Computed values

formula & symmetry & experiment & method & modulus of rigidity [GPa] & Young's modulus [GPa] & transverse contraction ratio & theoretical density [g cm⁻³] & bulk modulus B [GPa] & universal anisotropy index (5G_V/G_R + K_V/K_R − 6) \\
\hline
Mg₂Ag₄ZnGa₂ intermetallic & C2/m & - & DFT-r2SCAN & 24.3 & 66.1 & 0.36 & 7.34 & 76.6 & 2.2 \\
Y2NiP2 & P63/mmc & - & DFT-r2SCAN & 63.4 & 160 & 0.26 & 5.19 & 113 & 0.14 \\
Ni4AlSi3 & R3 & - & DFT-r2SCAN & 75.9 & 202 & 0.33 & 6.39 & 199 & 0.07 \\
Hf₄In₂CP & P-3m1 & - & DFT-r2SCAN & 80.2 & 198 & 0.24 & 10.8 & 126 & 0.06 \\
nickel tin selenide (Ni₂SnSe₃) & P-3m1 & - & DFT-r2SCAN & 33.0 & 84.0 & 0.27 & 6.79 & 60.5 & 0.64 \\
strontium zinc ruthenium oxide (Sr₃ZnRu₂O₉) & P-3m1 & - & DFT-r2SCAN & 77.2 & 200 & 0.29 & 6.10 & 162 & 0.03 \\
Mn2GeSe4 & I-42m & Mn2GeSe4 (orthorhombic): density 5.062 g/cm³ (X-ray density from lattice parameters) & r²SCAN+rVV10 & 13.5 & 35.6 & 0.32 & 4.62 & 30.7 & 2.2 \\
potassium platinum sulfide (K₂PtS₂) & Immm & - & DFT-r2SCAN & 21.5 & 54.8 & 0.27 & 4.64 & 37.4 & 1.3 \\
titanium nickel palladium arsenide (Ti₃Ni₃PdAs₄) & Pm & - & DFT-r2SCAN & 64.8 & 170 & 0.31 & 7.25 & 146 & 0.12 \\
Y₁₂Ni₅In intermetallic & Immm & - & DFT-r2SCAN & 26.6 & 69.2 & 0.30 & 5.47 & 57.9 & 0.17 \\
C₂₆H₂₂N₂O₁₀S₂ & P-1 & - & r²SCAN+rVV10 & 5.6 & 15.2 & 0.36 & 1.65 & 15.8 & 4.7 \\
Sc₄Bi₂SbSe & P2/m & - & r²SCAN+rVV10 & 43.3 & 108 & 0.25 & 6.72 & 71.9 & 0.85 \\